DFT results

1. orthorhombic zirconia(100)/orthorhombic disilicon dinitride oxide (110), lattice match 2: r²SCAN+rVV10 interface separation energy 2.68 J m⁻², d_min (film–substrate) 1.66 Å, potential step due to the interface dipole -0.575 eV
2. cubic rubidium fluoride (100)/cubic barium oxide (100), lattice match 2: r²SCAN+rVV10 interface separation energy 0.254 J m⁻², d_min (film–substrate) 3.18 Å, potential step due to the interface dipole -0.527 eV
3. hexagonal Ti₂GaC(0001)/tetragonal germanium dioxide (101): r²SCAN+rVV10 (remark: this method failed a lab check: work of separation) interface separation energy 6.07 J m⁻²
4. trigonal platinum diselenide (0001)/rhombohedral RbPrSe₂(0001): r²SCAN+rVV10 (remark: this method failed a lab check: work of separation) interface separation energy 0.267 J m⁻²
5. Fm-3m RbBr(100) on Pnma ScAlO3(100): r²SCAN+rVV10 interface separation energy 0.677 J m⁻², d_min (film–substrate) 2.76 Å, potential step due to the interface dipole -1.81 eV
6. Fm-3m LiF(100) on Fm-3m CaS(100): r²SCAN+rVV10 interface separation energy 0.372 J m⁻², d_min (film–substrate) 2.58 Å, potential step due to the interface dipole -1.16 eV
7. P42/mnm RuO2(110) on Cmcm HfSi2(001), fit 2: r²SCAN+rVV10 interface separation energy 3.29 J m⁻², d_min (film–substrate) 1.60 Å, contact potential difference Φ(film) − Φ(substrate) 1.15 eV
8. F-43m ZnS(110) on I-42d AgAlS2(101), fit 2: r²SCAN+rVV10 interface separation energy 0.825 J m⁻², d_min (film–substrate) 2.28 Å, potential step due to the interface dipole -0.0675 eV